First-principles data

At the r2SCAN meta-GGA level, BIr₂Rh₄Zr₂ (I4/mmm, no. 139) shows a field gradient Vzz (Rh) of -1.99 ×10²¹ V/m².
According to r2SCAN+U, AlCoF₅ (Immm, no. 71) has a field gradient Vzz (Co) of 8.98 ×10²¹ V/m², a field gradient's asymmetry (Co) of 0.73, a quadrupole coupling size (Co) of 91.2 MHz, a highest NQR line (Co) of 18.4 MHz, a field gradient Vzz (Al) of -0.58 ×10²¹ V/m² and a field gradient's asymmetry (Al) of 0.05.
At the r2SCAN meta-GGA level, Ge₄Ir₂Y₃ (C2/m, no. 12) shows a field gradient Vzz (Ir) of 22.3 ×10²¹ V/m², a field gradient's asymmetry (Ir) of 0.46, a quadrupole coupling size (Ir) of 440 MHz and a highest NQR line (Ir) of 228 MHz.
According to r2SCAN meta-GGA, Ta2IrSi2 (C2/m) has a field gradient Vzz (Ir) of 12.7 ×10²¹ V/m², a field gradient's asymmetry (Ir) of 0.95, a quadrupole coupling size (Ir) of 251 MHz and a highest NQR line (Ir) of 143 MHz.
At the r2SCAN meta-GGA level, IrO₆SrTi (P312, no. 149) shows a field gradient Vzz (Ir) of 1.99 ×10²¹ V/m², a field gradient's asymmetry (Ir) of 0.43, a quadrupole coupling size (Ir) of 39.2 MHz and a highest NQR line (Ir) of 20.2 MHz.
According to r2SCAN meta-GGA, BaPtGa6 (P4/mmm) has a field gradient Vzz (Pt) of 6.34 ×10²¹ V/m² and a field gradient's asymmetry (Pt) of 0.00.
According to r2SCAN meta-GGA, AlCu₂GaIr₂Ti₂ (P4̄m2, no. 115) has a field gradient Vzz (Ir) of -0.26 ×10²¹ V/m², a field gradient's asymmetry (Ir) of 0.12, a quadrupole coupling size (Ir) of 5.16 MHz, a highest NQR line (Ir) of 2.58 MHz and a field gradient's asymmetry (Cu) of 0.17.
At the r2SCAN meta-GGA level, Pd12Au6Al (R-3) shows a field gradient Vzz (Au) of -1.58 ×10²¹ V/m², a field gradient's asymmetry (Au) of 0.09, a quadrupole coupling size (Au) of 20.8 MHz and a highest NQR line (Au) of 10.4 MHz.
According to r2SCAN meta-GGA, Au₃Ba₂IrSn₄ (P4̄m2, no. 115) has a field gradient Vzz (Ir) of 3.65 ×10²¹ V/m² and a field gradient's asymmetry (Ir) of 0.00.
According to r2SCAN meta-GGA, Sc4Ni3Pt (R-3m) has a field gradient Vzz (Pt) of -2.40 ×10²¹ V/m² and a field gradient's asymmetry (Pt) of 0.00.
According to r2SCAN meta-GGA, AuGe₂Zr₂ (P4/mbm, no. 127) has a field gradient Vzz (Au) of -8.29 ×10²¹ V/m² and a field gradient's asymmetry (Au) of 0.00.
According to r2SCAN meta-GGA, IrMnZn₄ (Cmcm, no. 63) has a field gradient Vzz (Ir) of -13.4 ×10²¹ V/m² and a field gradient's asymmetry (Ir) of 0.04.
At the r2SCAN meta-GGA level, AlPt₂Sn (P2₁/m, no. 11) shows a field gradient Vzz (Pt) of -24.1 ×10²¹ V/m² and a field gradient's asymmetry (Pt) of 0.21.
According to r2SCAN meta-GGA, Cu₃LaPt₂ (Cmmm, no. 65) has a field gradient Vzz (Pt) of -30.2 ×10²¹ V/m² and a field gradient's asymmetry (Pt) of 0.64.
At the r2SCAN meta-GGA level, Y3HgCd3Ga2 (P-62m) shows a field gradient Vzz (Hg) of -4.42 ×10²¹ V/m², a field gradient's asymmetry (Hg) of 0.00, a quadrupole coupling size (Hg) of 41.4 MHz and a highest NQR line (Hg) of 20.7 MHz.
At the r2SCAN+rVV10 level, Pb3HgBr6 (P21/m) shows a field gradient Vzz (Hg) of -1.28 ×10²¹ V/m², a field gradient's asymmetry (Hg) of 0.55, a quadrupole coupling size (Hg) of 12.0 MHz and a highest NQR line (Hg) of 6.28 MHz.
At the r2SCAN meta-GGA level, Ir₂S₃ (R3̄c, no. 167) shows a field gradient Vzz (Ir) of 3.48 ×10²¹ V/m², a field gradient's asymmetry (Ir) of 0.00, a quadrupole coupling size (Ir) of 68.6 MHz and a highest NQR line (Ir) of 34.3 MHz.
At the r2SCAN meta-GGA level, Al₂AuPtTi₂ (P6̄m2, no. 187) shows a field gradient Vzz (Pt) of 17.0 ×10²¹ V/m² and a field gradient's asymmetry (Pt) of 0.00.
According to r2SCAN meta-GGA, Fe2GaAl (P4/mmm) has a field gradient Vzz (Fe) of 1.27 ×10²¹ V/m² and a field gradient's asymmetry (Fe) of 0.05.
At the r2SCAN meta-GGA level, Ir₂LaTa₂ (I4/mmm, no. 139) shows a field gradient Vzz (Ir) of -19.8 ×10²¹ V/m², a field gradient's asymmetry (Ir) of 0.00, a quadrupole coupling size (Ir) of 391 MHz and a highest NQR line (Ir) of 195 MHz.
According to r2SCAN meta-GGA, F₁₂Hg₃Rb₅ (P6̄2m, no. 189) has a field gradient Vzz (Hg) of 17.5 ×10²¹ V/m², a field gradient's asymmetry (Hg) of 0.03, a quadrupole coupling size (Hg) of 164 MHz and a highest NQR line (Hg) of 81.9 MHz.
At the r2SCAN+rVV10 level, AsBa₆Pt₂ (C2/m, no. 12) shows a field gradient Vzz (As) of 3.01 ×10²¹ V/m², a field gradient's asymmetry (As) of 0.24, a quadrupole coupling size (As) of 22.6 MHz and a highest NQR line (As) of 11.4 MHz.
According to r2SCAN+rVV10, C₁₃H₁₁N₃O₂Os (P1̄, no. 2) has a field gradient Vzz (Os) of 10.5 ×10²¹ V/m², a field gradient's asymmetry (Os) of 0.39, a quadrupole coupling size (Os) of 217 MHz and a highest NQR line (Os) of 111 MHz.
At the r2SCAN meta-GGA level, Sr2IrAl2 (R-3m) shows a field gradient Vzz (Sr) of -1.12 ×10²¹ V/m², a field gradient's asymmetry (Sr) of 0.00, a quadrupole coupling size (Sr) of 8.26 MHz, a highest NQR line (Sr) of 1.38 MHz, a field gradient Vzz (Ir) of 13.1 ×10²¹ V/m² and a field gradient's asymmetry (Ir) of 0.00.
According to r2SCAN+rVV10, FrHgSbTe₃ (P2₁/m, no. 11) has a field gradient Vzz (Hg) of -6.64 ×10²¹ V/m², a field gradient's asymmetry (Hg) of 0.54, a quadrupole coupling size (Hg) of 62.1 MHz and a highest NQR line (Hg) of 32.5 MHz.
At the r2SCAN meta-GGA level, Ga₃IrLa₈ (P6₃mc, no. 186) shows a field gradient Vzz (Ir) of 23.8 ×10²¹ V/m², a field gradient's asymmetry (Ir) of 0.00, a quadrupole coupling size (Ir) of 469 MHz and a highest NQR line (Ir) of 235 MHz.
According to r2SCAN meta-GGA, Ca₃Pt₂ (R3̄, no. 148) has a field gradient Vzz (Pt) of -16.4 ×10²¹ V/m² and a field gradient's asymmetry (Pt) of 0.27.
At the r2SCAN meta-GGA level, Ca₄IrSn (C2/c, no. 15) shows a field gradient Vzz (Ir) of -37.4 ×10²¹ V/m², a field gradient's asymmetry (Ir) of 0.36, a quadrupole coupling size (Ir) of 737 MHz and a highest NQR line (Ir) of 376 MHz.
According to r2SCAN meta-GGA, Mg2Ir4In2B (I4/mmm) has a field gradient Vzz (Ir) of 24.3 ×10²¹ V/m² and a field gradient's asymmetry (Ir) of 0.62.
At the r2SCAN+rVV10 level, CdTlSb (Pnma) shows a field gradient Vzz (Sb) of -2.30 ×10²¹ V/m² and a field gradient's asymmetry (Sb) of 0.13.
At the r2SCAN meta-GGA level, As₄AuLa₂Pd₃ (P4̄m2, no. 115) shows a field gradient Vzz (Au) of -1.09 ×10²¹ V/m² and a field gradient's asymmetry (Au) of 0.00.
According to r2SCAN meta-GGA, Ir₂Ni₅V₂ (P1̄, no. 2) has a field gradient Vzz (Ir) of -7.78 ×10²¹ V/m² and a field gradient's asymmetry (Ir) of 0.99.